{"formula": "Fe2SbTe", "sg": "P-6m2", "case": "+1.6% uniaxial strain along [0001]", "xc": "DFT (PBEsol)", "magnetization M [μB/atom]": 0.6}
{"formula": "tetragonal BiScAl2O6", "sg": "I-42m, tetragonal", "case": "at 16 GPa", "xc": "DFT (LDA)", "calculated band-gap energy [eV]": 2.5}
{"formula": "trigonal YScInN3", "sg": "P3m1, trigonal", "xc": "DFT (PBEsol)", "Hill-averaged shear modulus G_H [GPa]": 106.0, "Young's modulus (Voigt–Reuss–Hill average) [GPa]": 267.0, "elastic constant C11 [GPa]": 355.0, "elastic constant C12 [GPa]": 112.6, "elastic constant C13 [GPa]": 97.70}
{"formula": "hexagonal Ca3TiCAs2", "sg": "P-6m2, hexagonal", "xc": "DFT (PBEsol)", "calculated band-gap energy [eV]": 0.0}
{"formula": "NaCrSe2", "sg": "R-3m", "case": "+1.5% uniaxial strain along [1-100]", "xc": "DFT (LDA)", "remark": "doubtful", "CBM effective mass [m_e]": 0.35}
{"formula": "HfSnS4", "case": "sheet", "xc": "DFT (PBEsol)", "ionization potential [eV]": 6.6}
{"formula": "trigonal silver antimony selenide", "sg": "P3m1, trigonal", "case": "at 2 GPa", "xc": "DFT (r2SCAN)", "volume per atom [Å3/atom]": 29}
{"formula": "tetragonal CoPtNi6", "sg": "P4/mmm, tetragonal", "xc": "DFT (PBEsol)", "formation enthalpy [eV atom⁻¹]": 0.0}
{"formula": "orthorhombic W3Mo2", "sg": "Fmmm, orthorhombic", "case": "-2% biaxial strain in the (001) plane", "xc": "DFT (PBEsol)", "remark": "doubtful", "energy relative to the unstrained structure [meV/atom]": 21.70}
{"formula": "Sr2HfNbO6", "sg": "I4/m", "case": "-1.5% biaxial strain in the (100) plane", "xc": "DFT (r2SCAN)", "calculated band-gap energy [eV]": 0.0}
{"formula": "Ca5As3H", "sg": "P63/mcm", "xc": "DFT (PBEsol)", "volume per atom [Å3/atom]": 22}
{"formula": "trigonal Al5GaP6", "sg": "P31m, trigonal", "case": "+0.8% biaxial strain in the (0001) plane", "xc": "PET-MAD-S 1.6 (machine-learned potential)", "remark": "without LO-TO splitting", "maximum zone-center phonon frequency (no LO-TO splitting) [cm^-1]": 428}
{"formula": "wurtzite SiGe", "sg": "P6_3mc, hexagonal", "xc": "PET-OMat-S (machine-learned potential)", "energy relative to the Cm phase [meV/atom]": 13.46}
{"formula": "2H-tungsten diselenide", "case": "+0.5% biaxial strain in the (0001) plane", "xc": "PBE+D3(BJ)", "CBM effective mass [m_e]": 0.46}
{"formula": "tetragonal InGa2P3", "sg": "I-4m2, tetragonal", "xc": "HSE06@PBE", "calculated band-gap energy [eV]": 2.0}
{"formula": "tetragonal HfTi3O8", "sg": "P-4m2, tetragonal", "case": "+6.75% shear strain between [110] and [001]", "xc": "MACE-MPA-0 (machine-learned potential)", "shearing stress [GPa]": 2.959}